Calculated properties

Crystal  Symmetry  Functional  Remark  ΔH_f [eV/atom]
Hf2GaC (hafnium gallium carbide)  R-3m  HSE  -  -0.8
InAl4N5 (indium aluminum nitride)  R3m  LAK  doubtful: it includes the strain energy of another functional's geometry  -1.2